r²SCAN+D4 gives IrPrBr [P-3m1] a bulk modulus of 39 GPa. r2SCAN gives the (010) facet of AlGaTe3 [Cc] (remark: on (010), nearest to Al and Te) a barrier to splitting adsorbed H2 in r2SCAN of 0.94 eV, a barrier to splitting gaseous H2 in r2SCAN of 0.877 eV, an energy of H2's fragments side by side in r2SCAN of 0.74 eV and a transition-state energy for splitting H2 in r2SCAN of 0.88 eV. r2SCAN gives Ga6Ni5 [P-3m1] a formation energy of -0.38 eV per atom. r²SCAN's harmonic phonons predicts that Li2KSbS4 [I-42m] has a zero-point shift of the gap at a fixed lattice, with r2SCAN's phonons of -251 meV and a shift of the gap at 300 K at a fixed lattice, with r2SCAN's phonons of -419 meV. r2SCAN gives Ti3AlC [Pm-3m] (species: O2) an energy given off on taking up O2 of 11.61 eV per molecule and a mass that the first step takes up as O2 of 2.5 %. r2SCAN gives the (20-25) facet of Pd6Ca2Sb [R-3m] a surface energy of 1.20 J/m². r2SCAN predicts that double perovskite UMgSr2O6 has an electronic permittivity by r2SCAN of 3.85. r2SCAN predicts that Ba3La2(CO3)5F2 [C2/m] has a shear modulus of 33 GPa and a Young's modulus of 87 GPa. the Bethe-Salpeter equation (on r²SCAN's bands) gives ilmenite-type zinc metatitanate [R-3] (gap: HSE06) a binding energy of the lowest singlet exciton by the Bethe-Salpeter equation of 0.561 eV, a height of the first bright exciton above the lowest singlet of 128 meV, a separation of the lowest singlet from the first that isn't dark of 25 meV, a total oscillator strength of the first bright exciton of 4.84 per nm³, a best-polarised oscillator strength of the first bright exciton of 7.3 per nm³ and a height of the lowest singlet exciton above the lowest triplet of 135.1 meV. evGW0 predicts that HgMg2S3 [Cc] has a computed band gap of 3.54 eV. G₀W₀@r²SCAN gives BaSb2B2O7 [R32] a computed band gap by G0W0 of 4.45 eV. G0W0 with spin-orbit coupling predicts that VTl3Se4 [I-43m] has a computed band gap of 2.38 eV. r2SCAN gives Cu3FeS4 [P3m1] a largest atomic moment of 3.23 μB, a magnetisation of 0.00 T, a size of the spin polarisation at Fermi level of 0.00 % and a lead of parallel spins over the best other order of -135 meV per magnetic atom. r2SCAN gives SnLiTe2 [R-3m] a net magnetic moment of 0.00 μB per atom. r2SCAN gives the (102) facet of Al3Y2Si [Pmm2] a surface energy of 1.16 J/m². r2SCAN predicts that B2 W0.5Mo0.5 has a shear modulus of 143 GPa and a Young's modulus of 371 GPa.